DFT results

SrHfO3 (space group Pnma) by r2SCAN, quasi-harmonic to first order → r²SCAN orientation-averaged coefficient of linear thermal expansion at room temperature 7.8 ppm/°C, mean linear CTE (300–1000 K, r2SCAN) 8.8 ppm/°C, mode-averaged Grüneisen parameter at room temperature calculated with the r²SCAN functional 1.55, αV BT (300 K, r²SCAN) 3.83 MPa/K; vs measured: linear thermal expansion coefficient = 11.3 10⁻⁶/K (orthorhombic perovskite, ceramic, 300 to 1100 K, average linear, high-temperature X-ray diffraction)
titanium niobium nitride TiNb7N12 (space group Pm) by r2SCAN, quasi-harmonic to first order → r²SCAN orientation-averaged coefficient of linear thermal expansion at room temperature 6.7 ppm/°C, mean linear CTE (300–1000 K, r2SCAN) 8.1 ppm/°C, mode-averaged Grüneisen parameter at room temperature calculated with the r²SCAN functional 2.06, αV BT (300 K, r²SCAN) 6.18 MPa/K
GdSI (space group Pmmn) by r2SCAN+rVV10, quasi-harmonic to first order → r²SCAN orientation-averaged coefficient of linear thermal expansion at room temperature 22.1 ppm/°C, mode-averaged Grüneisen parameter at room temperature calculated with the r²SCAN functional 0.83, αV BT (300 K, r²SCAN) 0.93 MPa/K, r2SCAN lattice thermal expansion coefficient (1/a)(da/dT) at room temperature 11.2 ppm/°C, coefficient of thermal expansion αb in the b direction at room temperature calculated with r2SCAN 0.2 ppm/°C, thermal expansion coefficient along the c axis at room temperature calculated with r2SCAN 55.1 ppm/°C
InSi18As6 (space group P-31m) by r2SCAN, quasi-harmonic to first order → r²SCAN orientation-averaged coefficient of linear thermal expansion at room temperature 11.4 ppm/°C, mode-averaged Grüneisen parameter at room temperature calculated with the r²SCAN functional 0.57, αV BT (300 K, r²SCAN) 0.87 MPa/K, r2SCAN lattice thermal expansion coefficient (1/a)(da/dT) at room temperature 3.3 ppm/°C, coefficient of thermal expansion αb in the b direction at room temperature calculated with r2SCAN 3.3 ppm/°C, thermal expansion coefficient along the c axis at room temperature calculated with r2SCAN 27.7 ppm/°C
HfTa2Co2CuInSn2 (space group P3m1) by r2SCAN, quasi-harmonic to first order → r²SCAN orientation-averaged coefficient of linear thermal expansion at room temperature 7.5 ppm/°C, mean linear CTE (300–1000 K, r2SCAN) 7.8 ppm/°C, mode-averaged Grüneisen parameter at room temperature calculated with the r²SCAN functional 1.59, αV BT (300 K, r²SCAN) 3.44 MPa/K
tin vanadium iodide SnV2I6 (space group P-31m) by r2SCAN+rVV10, quasi-harmonic to first order → r²SCAN orientation-averaged coefficient of linear thermal expansion at room temperature 19.6 ppm/°C, mode-averaged Grüneisen parameter at room temperature calculated with the r²SCAN functional 0.83, αV BT (300 K, r²SCAN) 0.94 MPa/K
calcium yttrium thorium antimonide Ca2YTh3Sb6 (space group C2/m) by r2SCAN, quasi-harmonic to first order → r²SCAN orientation-averaged coefficient of linear thermal expansion at room temperature 10.1 ppm/°C, mean linear CTE (300–1000 K, r2SCAN) 10.4 ppm/°C, mode-averaged Grüneisen parameter at room temperature calculated with the r²SCAN functional 1.42, αV BT (300 K, r²SCAN) 1.78 MPa/K, r2SCAN lattice thermal expansion coefficient (1/a)(da/dT) at room temperature 9.1 ppm/°C, coefficient of thermal expansion αb in the b direction at room temperature calculated with r2SCAN 9.4 ppm/°C
CeMgZr3N6 (space group P21/m) by r2SCAN, quasi-harmonic to first order → r²SCAN orientation-averaged coefficient of linear thermal expansion at room temperature 8.7 ppm/°C, mean linear CTE (300–1000 K, r2SCAN) 9.8 ppm/°C, mode-averaged Grüneisen parameter at room temperature calculated with the r²SCAN functional 2.00, αV BT (300 K, r²SCAN) 5.16 MPa/K